Cd3Se2Te (010) in Imm2, 19.8 Å film by HISS -> calculated smallest direct gap 1.922 eV